formula	space group	system	method	remark	result
clean TiN(100) surface	-	ordered monolayer of the thiol C6H5F9S (R-SH → RS* + ½ H2, R = 1H,1H,2H,2H-perfluorohexyl), 2.8 molecules per nm², 1 per cell	rev-vdW-DF2	this kind of calculation missed its lab check; such tilts were far too large	cant angle of the chains from the surface normal 52 degrees
Si0.5Ge0.5(100) dimer row with OH on Si and H on Ge in every dimer, alternating side to side	-	band of the Ge-H stretch of GeH bonded to three Si (one mode per cell) at the reacting site before the step O-H* + SiMe3(NMe2) → O-SiMe3* + HNMe2, 1.2 nm² cell	GGA-PBEsol	one random arrangement of the alloy	mean length of the bonds involved in the stretch 1.551 Å
the transition state of the gas-phase ligand exchange RhCl3 + Si(CH3)3(N(CH3)2) → Rh(N(CH3)2)Cl2 + SiCl(CH3)3	-	triplet path	ωB97X-D3(BJ)	-	length of the breaking Rh–Cl bond 2.35 Å; MBO(Rh–Cl) for the breaking bond 0.61; length of the breaking Si–N bond 2.37 Å; MBO(Si–N) for the breaking bond 0.30; r(Rh–N) for the bond being formed 1.97 Å; BO_Mayer(Rh–N) of the forming bond 0.73
m-phase HfO2(001) contacted on both sides by TaN(001)	-	N atom (bonded to 5 Ta at 2.07 to 2.70 Å; 3.2 Å from the defect's centre; in the electrode's outer plane) at C on O's site (2.2 Å into the monoclinic HfO2(001) from the electrode's outer plane) in a stack	r²SCAN	one small model of the interface; the stack has a lower, rebuilt form	ground-state atoms-in-molecules (AIM) charge on N -1.66 e
the gas-phase protolysis Hf(NH2)2I2 + NH3 → Hf(NH2)3I + HI	-	-	r2SCAN-D4//ωB97X-D3(BJ)	the same calculation in ωB97M-V missed its lab check on transition metals' reaction enthalpies	reaction enthalpy ΔH_r (298 K) 77.7 kJ/mol
migration of atomic oxygen out toward the stepped (211) face of rhodium	-	the most weakly bound atom of an adsorbed layer of 5.6 O atoms/nm² (4 per cell), with the others left on the surface, from its most stable site 2.15 to 4.3 Å deep to that up to 2.15 Å deep	BEEF-vdW on rescaled rev-vdW-DF2 geometries	not checked against measurements	overall activation energy (no ZPE) 1.00 eV
amorphous-phase GeSe2	-	reaction Se-Se + CH3OH → Se-OCH3 + H-Se of one molecule with one Se-Se bond, at one 2.38 Å bond picked for a low transition state, with the attacked Se bonded to 1 Ge and 1 Se, and the leaving Se to 1 Ge and 1 Se at an angle of 96° to the bond	PBE0-D3(BJ) on r2SCAN+rVV10 geometries	a learned potential made the glass; a higher saddle may lie on the way	computed Γ-point band gap of the cell at the transition state 2.50 eV
TaSi2	P6_222, #180	C40 structure, in shear on (11-20) along [0001], other stresses relaxed	r²SCAN	-	separation of the neighboring silicon atoms pulled apart most when sheared to 17.5% strain 2.691 Å; separation of the neighboring silicon atoms pulled apart most when sheared to 19.2% strain 2.710 Å; separation of the neighboring silicon atoms pulled apart most when sheared to 20.2% strain 2.719 Å; separation of the neighboring silicon atoms pulled apart most when sheared to 20.6% strain 2.725 Å; separation of the neighboring silicon atoms pulled apart most when sheared to 21% strain 2.729 Å; separation of the neighboring silicon atoms pulled apart most when sheared to 21.4% strain 2.731 Å
gallium zinc oxide (amorphous, 1 Ga per 1 Zn)	-	O atom (bonded to 1 Ga and 2 Zn; 3.06 Å from the defect) at interstitial H (charge -1; as H on metal; nearest metals Zn at 1.7 Å, Zn at 1.7 Å, Zn at 3.2 Å, Ga at 3.3 Å and Ga at 3.3 Å)	r²SCAN	not checked against measurements; a learned potential made the glass; usually not the lowest form at this charge; without the cell's charged background, about 0.2 eV higher per unit of positive charge; with the core hole its sign may differ	initial-state chemical shift of the O 1s binding energy from its mean in the defect-free film -0.65 eV; initial-state O 1s core-level shift (CLS) from the same atom's binding energy in the pristine structure -0.04 eV
rhombohedral LaAlO3	-	Sr_La-Hf_Al associate, in its lowest form at each charge	HSE	not checked against measurements	(+/2+) charge transition level above the VBM 0.04 eV
adsorbate-free Mo(110)	-	band of the C-H stretch of CH2 bonded to C and three Mo (the higher in wavenumber of 2 such; one mode per cell) at the reacting site after the step Et* → CH2=CH2* + H* (earlier: Et is adsorbed alone), 1.1 nm² cell	GGA-PBEsol	such values missed their lab check in r2SCAN+rVV10; the product may have lower forms	harmonic vibrational frequency 2931 cm⁻¹
monoclinic HfO2	P2_1/c, #14	Y_Hf-W_Hf associate, in its lowest form at each charge	r²SCAN	the supercell may bias an open shell's anisotropy; not checked against measurements	minimum principal component of the elastic dipole tensor for q = 0 (positive = expansive) 2.3 eV; intermediate eigenvalue of the elastic dipole tensor in charge state 0 (positive for lattice expansion) 3.7 eV; largest eigenvalue of the defect force-dipole tensor at charge 0 (positive when the defect expands the lattice) 3.8 eV
HfZrO4	Pc, #7	Al_Zr-Al_Zr associate, polar orthorhombic phase, Hf and Zr in alternate (001) planes, charge -1, spin 1/2, about C1 symmetry, nucleus: Hf with 7 O at 2.06 to 2.33 Å, 3.48 Å from the atom with the most spin	HSE	this charge is never the stable one	local spin population from Voronoi analysis -0.001 electrons; atomic d spin population ρ_d (PAW sphere) -0.001 electrons
indium zinc oxide (amorphous, 1 In per 2 Zn)	-	O atom (neighbours Zn at 1.95 Å (which has 5 O), Zn at 1.95 Å (4 O), Zn at 2.01 Å (5 O), In at 2.11 Å (5 O); 3.52 Å from the defect) at an O vacancy holding one H (charge +1; as H on metal; the missing O was bonded to 1 In and 3 Zn; nearest metals Zn at 1.7 Å, Zn at 2.0 Å, Zn at 2.3 Å, In at 2.8 Å and In at 3.1 Å)	r²SCAN	such values missed their lab check; a learned potential made the glass; includes a lasting rearrangement of the glass	¹⁷O quadrupole coupling constant (C_Q) -2.35 MHz; electric-field-gradient (EFG) asymmetry η 0.83
SiI3N(C(CH3)(NCH(CH3)2))(CH(CH3)2) adsorbed on Ni/Si-terminated NiSi(010) (axes b < a < c)	-	-	rev-vdW-DF2	the surface itself rearranges; a lower, chelated state may have been missed	shortest interfacial I–Ni bond, adsorbate I to surface Ni 2.62 Å; shortest interfacial I–Si bond, adsorbate I to surface Si 2.78 Å; maximum C-C bond length within the adsorbate 1.53 Å; longest C-N bond length in the adsorbate 1.51 Å; d(N–Si) in the adsorbate 1.71 Å; longest Si-I bond length in the adsorbate 2.64 Å
the reaction CH2NH* → CH2N* + H* on Si/Ti-terminated Ti5Si3(0001)	-	-	RPBE//rev-vdW-DF2	not checked against measurements; the program warned about an electronic state	reaction energy with each species adsorbed separately -1.57 eV